Calculated properties

Task: estimate the r2SCAN-D4//ωB97X-D3(BJ) result for the gas-phase dissociative electron attachment e⁻ + GeHMeCl2 → GeHMeCl + Cl⁻ (remark: not checked against measurements).
Answer: thermochemical threshold energy at 0 K 0.56 eV

Task: estimate the CCSD(T)//ωB97X-D3(BJ) result for the gas-phase dissociative ionization e⁻ + GeEtCl2 → GeCl2⁺ + C2H5 + 2 e⁻ (remark: not checked against measurements).
Answer: thermochemical threshold energy at 0 K 11.34 eV

Task: estimate the r2SCAN-D4//ωB97X-D3(BJ) result for the gas-phase dissociative ionization e⁻ + SiH3Br → SiH3⁺ + Br + 2 e⁻ (remark: not checked against measurements).
Answer: thermochemical threshold energy at 0 K 12.18 eV

Task: estimate the PBE0-D3(BJ)//ωB97X-D3(BJ) result for the gas-phase dissociative ionization e⁻ + GeMe3(NH2) → GeMe3 + NH2⁺ + 2 e⁻ (remark: not checked against measurements).
Answer: thermochemical threshold energy at 0 K 14.76 eV

Q: What does ωB97M-V//ωB97X-D3(BJ) give for electron-impact polar dissociation of Au(PH3) gas to Au⁻ + PH3⁺ (remark: not checked against measurements)?
A: The thermochemical threshold energy at 0 K is 8.70 eV.

Task: estimate the B2GP-PLYP-D3(BJ)//ωB97X-D3(BJ) result for the gas-phase ion-pair formation e⁻ + Ni(OH)(Me-amd) → Ni(OH)⁺ + Me-amd⁻ + e⁻ (Me-amd: N,N'-dimethylacetamidinato) (remark: not checked against measurements).
Answer: thermochemical threshold energy at 0 K 10.49 eV

Task: estimate the r2SCAN-D4//ωB97X-D3(BJ) result for the gas-phase dissociative electron attachment e⁻ + WPhCl5 → WCl5 + Ph⁻ (remark: not checked against measurements).
Answer: thermochemical threshold energy at 0 K 0.67 eV

Q: What does r2SCAN-D4//ωB97X-D3(BJ) give for the gas-phase dissociative ionization e⁻ + AsH2(NCO) → AsH2 + NCO⁺ + 2 e⁻ (remark: not checked against measurements)?
A: The thermochemical threshold energy at 0 K is 14.77 eV.

Task: estimate the PBE0-D3(BJ)//ωB97X-D3(BJ) result for Br⁻ production by DEA to gas-phase AlBr2I with AlBrI as the neutral fragment (remark: not checked against measurements).
Answer: thermochemical threshold energy at 0 K 0.79 eV

Task: estimate the B2GP-PLYP-D3(BJ)//ωB97X-D3(BJ) result for the gas-phase dissociative ionization e⁻ + GeCl3(NEt2) → GeCl2(NEt2) + Cl⁺ + 2 e⁻ (remark: not checked against measurements).
Answer: thermochemical threshold energy at 0 K 16.63 eV

Task: estimate the B2GP-PLYP-D3(BJ)//ωB97X-D3(BJ) result for the gas-phase ion-pair formation e⁻ + Ru(allyl)Cl(CO)3 → RuCl(CO)3⁻ + allyl⁺ + e⁻ (remark: not checked against measurements).
Answer: thermochemical threshold energy at 0 K 7.63 eV

Task: estimate the ωB97M-V//ωB97X-D3(BJ) result for the gas-phase dissociative electron attachment e⁻ + AgMe → Ag + CH3⁻ (remark: not checked against measurements).
Answer: thermochemical threshold energy at 0 K 1.81 eV

Q: What does PBE0-D3(BJ)//ωB97X-D3(BJ) give for the gas-phase dissociative ionization e⁻ + Rh(iPr-amd)(CO) → Rh(iPr-amd) + CO⁺ + 2 e⁻ (iPr-amd: N,N'-diisopropylacetamidinato) (remark: not checked against measurements; a ground state's spin is unsure)?
A: The thermochemical threshold energy at 0 K is 16.50 eV.

Task: estimate the ωB97M-V//ωB97X-D3(BJ) result for the electron-induced cleavage of a free Mo(CO)3(PF3) molecule into neutral Mo(CO)3, the PF3⁺ fragment ion and 2 outgoing electrons (remark: not checked against measurements).
Answer: thermochemical threshold energy at 0 K 12.80 eV

Task: estimate the ωB97M-V//ωB97X-D3(BJ) result for the gas-phase dissociative ionization e⁻ + APTES → CH3CH2OSi(OCH2CH3)CH2CH2CH2NH2⁺ (rearranged) + OEt + 2 e⁻ (parent molecule: (3-aminopropyl)triethoxysilane) (remark: not checked against measurements; a structure keeps a stray imaginary mode).
Answer: thermochemical threshold energy at 0 K 8.77 eV

Task: estimate the CCSD(T)//ωB97X-D3(BJ) result for the gas-phase dissociative ionization e⁻ + HfBr(NMe2) → Hf(NMe2)⁺ + Br + 2 e⁻ (remark: not checked against measurements; the spin-orbit correction may lower a closed shell slightly too much; spin-contaminated).
Answer: thermochemical threshold energy at 0 K 10.50 eV

Q: What does CCSD(T)//ωB97X-D3(BJ) give for the gas-phase dissociative ionization e⁻ + ZrH2F → ZrH2 + F⁺ + 2 e⁻ (remark: not checked against measurements)?
A: The thermochemical threshold energy at 0 K is 24.33 eV.

Task: estimate the r2SCAN-D4//ωB97X-D3(BJ) result for the gas-phase dissociative electron attachment e⁻ + TeH(tBu) → TeH⁻ + tBu (remark: not checked against measurements).
Answer: thermochemical threshold energy at 0 K -0.25 eV

Q: What does ωB97M-V//ωB97X-D3(BJ) give for the gas-phase dissociative ionization e⁻ + AlMe(iPr) → AlMe + iPr⁺ + 2 e⁻ (remark: not checked against measurements)?
A: The thermochemical threshold energy at 0 K is 8.53 eV.

Task: estimate the B2GP-PLYP-D3(BJ)//ωB97X-D3(BJ) result for the gas-phase dissociative ionization e⁻ + Mo(NtBu)Cl → Mo(NtBu) + Cl⁺ + 2 e⁻ (remark: not checked against measurements; a ground state's spin is unsure; spin-contaminated).
Answer: thermochemical threshold energy at 0 K 17.94 eV

Task: estimate the B2GP-PLYP-D3(BJ)//ωB97X-D3(BJ) result for the electron-attachment-induced fragmentation of vapor-phase TaFCl4 into TaCl4⁻ and neutral F (remark: not checked against measurements; a ground state's spin is unsure).
Answer: thermochemical threshold energy at 0 K 3.65 eV

Task: estimate the ωB97M-V//ωB97X-D3(BJ) result for the gas-phase dissociative ionization e⁻ + Si(OMe)3(OtBu) → Si(OMe)2(OtBu)⁺ + OCH3 + 2 e⁻ (remark: not checked against measurements).
Answer: thermochemical threshold energy at 0 K 11.06 eV

Q: What does ωB97M-V//ωB97X-D3(BJ) give for the gas-phase ion-pair formation e⁻ + n-C4H10 → CH3CHCH2CH3⁺ + H⁻ + e⁻ (parent molecule: butane) (remark: not checked against measurements)?
A: The thermochemical threshold energy at 0 K is 10.47 eV.

Q: What does PBE0-D3(BJ)//ωB97X-D3(BJ) give for the gas-phase dissociative ionization e⁻ + InBr3(SMe2) → InBr2(SMe2) + Br⁺ + 2 e⁻ (remark: not checked against measurements)?
A: The thermochemical threshold energy at 0 K is 15.13 eV.

Q: What does CCSD(T)//ωB97X-D3(BJ) give for the polar dissociation of an isolated SbH2(NH2) molecule to SbH(NH2)⁺ and H⁻ by electron impact (remark: not checked against measurements)?
A: The thermochemical threshold energy at 0 K is 9.16 eV.

Task: estimate the PBE0-D3(BJ)//ωB97X-D3(BJ) result for the formation of the BCl⁺/NH2⁻ ion pair in electron collisions with free BCl(NH2) molecules (remark: not checked against measurements).
Answer: thermochemical threshold energy at 0 K 13.48 eV

Q: What does CCSD(T)//ωB97X-D3(BJ) give for the gas-phase dissociative electron attachment e⁻ + GaMe2(NHMe) → GaMe2 + NHMe⁻ (remark: not checked against measurements)?
A: The thermochemical threshold energy at 0 K is 3.36 eV.

Task: estimate the ωB97M-V//ωB97X-D3(BJ) result for electron ionization of gaseous WCl with loss of a neutral chlorine atom to leave W⁺ + 2e⁻ (remark: not checked against measurements; includes a large, rough spin-orbit shift).
Answer: thermochemical threshold energy at 0 K 11.86 eV

Task: estimate the PBE0-D3(BJ)//ωB97X-D3(BJ) result for the gas-phase dissociative electron attachment e⁻ + BCl(NEt2) → BCl + NEt2⁻ (remark: not checked against measurements).
Answer: thermochemical threshold energy at 0 K 3.27 eV

Q: What does PBE0-D3(BJ)//ωB97X-D3(BJ) give for Br⁻ production by DEA to gas-phase SiFClBr with SiFCl as the neutral fragment (remark: not checked against measurements)?
A: The thermochemical threshold energy at 0 K is -1.02 eV.

Q: What does B2GP-PLYP-D3(BJ)//ωB97X-D3(BJ) give for the gas-phase ion-pair formation e⁻ + FeCpH(CO) → FeH(CO)⁺ + Cp⁻ + e⁻ (remark: not checked against measurements)?
A: The thermochemical threshold energy at 0 K is 9.27 eV.

Q: What does PBE0-D3(BJ)//ωB97X-D3(BJ) give for the gas-phase dissociative electron attachment e⁻ + GeMeF → GeF + CH3⁻ (remark: not checked against measurements)?
A: The thermochemical threshold energy at 0 K is 2.80 eV.